Calculated properties

According to DFT-r2SCAN, tetragonal MgGa$_{2}$GeN$_{4}$ in I$\bar{4}$2m has a density of 5.27 g/cm³, an energy above competing phases of 24 meV/atom and a cohesive energy of 4.47 eV/atom.
According to DFT-PBE, monoclinic NdCuZnP$_{2}$ in P2/m has a density of 5.91 g/cm³ and a states at Fermi level of 0.07 per eV per atom.
According to DFT-PBE, monoclinic CsHg$_{2}$Br$_{5}$ in P2$_{1}$/m has a density of 4.81 g/cm³, an energy above competing phases of -2 meV/atom and a cohesive energy of 1.84 eV/atom.
At the r²SCAN+rVV10 level, orthorhombic manganese sesquioxide in Iba2 shows a density of 5.10 g/cm³, an energy above competing phases of 64 meV/atom and a cohesive energy of 5.15 eV/atom. When Mn2O3 (Ia-3) is measured, the cohesive energy is 2267.9 kJ/mol (298.15 K, atomisation enthalpy at 298 K). When Mn2O3 (bixbyite, Tl2O3 type, Ia-3) is measured, the density is 5.032 g/cm³ (298 K, X-ray density).
At the DFT-PBE level, orthorhombic RbAuTe in Pmma shows a density of 5.45 g/cm³ and a cohesive energy of 2.77 eV/atom.
According to DFT-r2SCAN, tetragonal LCO in I$\bar{4}$2d has a density of 3.82 g/cm³, an energy above competing phases of 191 meV/atom and a cohesive energy of 4.56 eV/atom. When LiCoO2 (R-3m) is measured, the density is 5.1 g/cm³.
According to r²SCAN+D4, rhombohedral (S$_{6}$)$_{2}$(SCl$_{3}$)(AsCl$_{6}$) in R3 has a density of 2.17 g/cm³ and an energy above competing phases of 96 meV/atom.
At the r²SCAN+rVV10 level, CsI4 in I4/mmm shows a density of 4.14 g/cm³, an energy above competing phases of 119 meV/atom and a cohesive energy of 1.97 eV/atom.
According to DFT-r2SCAN, monoclinic Cs$_{2}$Sc$_{2}$Sn$_{3}$O$_{10}$ in C2/m (non-spin-polarized) has a density of 5.68 g/cm³ and a cohesive energy of 5.21 eV/atom.
At the DFT-r2SCAN level, orthorhombic ThMnNi$_{4}$ in Cmmm shows a density of 9.99 g/cm³, a cohesive energy of 5.00 eV/atom and a states at Fermi level of 0.485 per eV per atom.
At the r²SCAN+U level, monoclinic Sr$_{2}$FeCrO$_{6}$ in C2/m shows a density of 5.48 g/cm³, an energy above competing phases of 70 meV/atom and a states at Fermi level of 0.08 per eV per atom.
According to DFT-PBE, rhombohedral Be$_{4}$BO$_{4}$N in R3m has a density of 3.06 g/cm³, an energy above competing phases of 79 meV/atom and a cohesive energy of 6.26 eV/atom.
At the r²SCAN+rVV10 level, SnHPO4 in P21/c shows a density of 4.06 g/cm³, an energy above competing phases of -22 meV/atom and a cohesive energy of 4.87 eV/atom. When it is measured, the density is 4 g/cm³.
According to r²SCAN+rVV10, tetragonal uranium oxyselenide in P4/nmm has a density of 10.36 g/cm³, a cohesive energy of 6.56 eV/atom and a states at Fermi level of 0.19 per eV per atom. Experiment gives it a density of 10.4 g/cm³ (tetragonal).
According to DFT-r2SCAN, Mg2MnPBr3 in Pmm2 has a density of 3.17 g/cm³ and a cohesive energy of 3.28 eV/atom.
At the DFT-r2SCAN level, rhombohedral rubidium hexafluorophosphate in R$\bar{3}$ shows a density of 3.37 g/cm³, an energy above competing phases of -217 meV/atom and a cohesive energy of 4.21 eV/atom.